Computed values

γ-cuprous iodide (space group F-43m)
functional: PBEsol's harmonic phonons, and in part a learned potential's expansion of a structure that it relaxed and DFT didn't
zero-point shift of the gap: -20 meV
shift of the gap at 300 K from the static crystal's: -27 meV
change of the gap with temperature near 300 K: -0.050 meV/K

cubic barium difluoride (space group Fm-3m)
functional: PBEsol's harmonic phonons, and in part a learned potential's expansion of a structure that it relaxed and DFT didn't
zero-point shift of the gap: -671 meV
shift of the gap at 300 K from the static crystal's: -1072 meV
change of the gap with temperature near 300 K: -2.142 meV/K

Na2Po (space group Fm-3m)
functional: PBEsol's harmonic phonons, and in part a learned potential's expansion of a structure that it relaxed and DFT didn't
zero-point shift of the gap: -84 meV
shift of the gap at 300 K from the static crystal's: -230 meV
change of the gap with temperature near 300 K: -0.624 meV/K

antifluorite dipotassium sulfide
functional: PBEsol's harmonic phonons, and in part a learned potential's expansion of a structure that it relaxed and DFT didn't
zero-point shift of the gap: -259 meV
shift of the gap at 300 K from the static crystal's: -475 meV
change of the gap with temperature near 300 K: -1.033 meV/K

Cl3PSr3 (space group Pm-3m)
functional: PBEsol's harmonic phonons, and in part a learned potential's expansion of a structure that it relaxed and DFT didn't
zero-point shift of the gap: -100 meV
shift of the gap at 300 K from the static crystal's: -116 meV
change of the gap with temperature near 300 K: -0.159 meV/K